- tetragonal AgCu₂Hf₃ (No. 129): DFT-r2SCAN D_calc 12.08 g/cm^3, ΔE vs. competing phases 89 meV/atom, atomisation energy per atom 5.02 eV/atom, N(E_F) 0.63 per eV per atom
- trigonal Ag₁₂S₁₈SnTi₅ (No. 143): r²SCAN+rVV10 D_calc 5.19 g/cm^3, ΔE vs. competing phases 36 meV/atom, atomisation energy per atom 4.07 eV/atom
- monoclinic ordered MgHf₀.₅Ti₀.₅N₂ (No. 5): r²SCAN+rVV10 D_calc 6.54 g/cm^3, ΔE vs. competing phases 25 meV/atom, atomisation energy per atom 5.96 eV/atom
- BaPbTeIF (P4/nmm): optB86b-vdW D_calc 6.44 g/cm^3, ΔE vs. competing phases 36 meV/atom
- TiNb3S6 (Pmma): r²SCAN+rVV10 D_calc 4.81 g/cm^3, ΔE vs. competing phases 25 meV/atom, atomisation energy per atom 5.83 eV/atom, N(E_F) 0.10 per eV per atom
- orthorhombic SbTe₅ (No. 20): r²SCAN+rVV10 D_calc 5.99 g/cm^3, ΔE vs. competing phases 40 meV/atom, atomisation energy per atom 2.57 eV/atom
- Rb4LiSc2CuP4 (I222): r²SCAN+rVV10 D_calc 3.36 g/cm^3, ΔE vs. competing phases 65 meV/atom, atomisation energy per atom 3.46 eV/atom
- orthorhombic N₈TeTi₈ (No. 65), NM calculation: DFT-r2SCAN D_calc 4.96 g/cm^3, atomisation energy per atom 6.30 eV/atom, N(E_F) 0.335 per eV per atom
- monoclinic N₁₁Tb₆Zr₆ (No. 12): DFT-r2SCAN D_calc 8.53 g/cm^3, ΔE vs. competing phases 20 meV/atom, N(E_F) 0.20 per eV per atom
- rhombohedral CN₂Yb (No. 166): DFT-r2SCAN D_calc 6.25 g/cm^3, ΔE vs. competing phases -62 meV/atom, atomisation energy per atom 5.77 eV/atom
- tetragonal BiO₂Sc₂ (No. 139): DFT-r2SCAN D_calc 6.41 g/cm^3, ΔE vs. competing phases 22 meV/atom, N(E_F) 0.11 per eV per atom
- trigonal C₄O₂Zr₉ (No. 165): DFT-r2SCAN D_calc 6.61 g/cm^3, ΔE vs. competing phases 106 meV/atom, atomisation energy per atom 7.11 eV/atom, N(E_F) 0.71 per eV per atom
- orthorhombic N₁₀Sc₉Th (No. 65): DFT-r2SCAN D_calc 5.30 g/cm^3, ΔE vs. competing phases 71 meV/atom, atomisation energy per atom 6.57 eV/atom, N(E_F) 0.11 per eV per atom
- tetragonal ordered K₀.₅Na₀.₅Sr₂Ti₂TaN₆ (No. 129): DFT-r2SCAN D_calc 5.23 g/cm^3, ΔE vs. competing phases 43 meV/atom, atomisation energy per atom 5.62 eV/atom
- YPt2Cu7Au3 (Imm2): DFT-r2SCAN D_calc 13.14 g/cm^3, atomisation energy per atom 4.36 eV/atom, N(E_F) 0.327 per eV per atom
- triclinic Ni₇Pt₄ (No. 2): DFT-r2SCAN D_calc 14.30 g/cm^3, ΔE vs. competing phases 31 meV/atom, atomisation energy per atom 5.10 eV/atom, N(E_F) 0.93 per eV per atom
- monoclinic C₂GaS₄Zr₄ (No. 10): DFT-r2SCAN D_calc 5.18 g/cm^3, atomisation energy per atom 6.11 eV/atom, N(E_F) 0.198 per eV per atom
- Er8Os5Ag3 (Pm-3m): DFT-r2SCAN D_calc 13.57 g/cm^3, ΔE vs. competing phases 52 meV/atom, N(E_F) 0.31 per eV per atom
- tetragonal BrMn₂Pd₉ (No. 115): DFT-r2SCAN D_calc 9.70 g/cm^3, ΔE vs. competing phases 98 meV/atom, atomisation energy per atom 3.98 eV/atom, N(E_F) 0.77 per eV per atom
- orthorhombic CuSc (No. 62): DFT-r2SCAN D_calc 5.11 g/cm^3, ΔE vs. competing phases 26 meV/atom, atomisation energy per atom 4.21 eV/atom, N(E_F) 0.76 per eV per atom
- orthorhombic AsB₅BeLi (No. 64): r²SCAN+rVV10 D_calc 3.23 g/cm^3, ΔE vs. competing phases 60 meV/atom, atomisation energy per atom 5.23 eV/atom
- monoclinic BiO₈P₂Sb (No. 6): r²SCAN+rVV10 D_calc 5.43 g/cm^3, atomisation energy per atom 5.03 eV/atom
- tetragonal O₂₀Ta₁₉ (No. 141): DFT-r2SCAN D_calc 12.91 g/cm^3, ΔE vs. competing phases 24 meV/atom, atomisation energy per atom 7.55 eV/atom, N(E_F) 0.26 per eV per atom
- rhombohedral AlCa₂O₆Ta (No. 148): DFT-r2SCAN D_calc 5.74 g/cm^3, ΔE vs. competing phases 10 meV/atom, atomisation energy per atom 6.63 eV/atom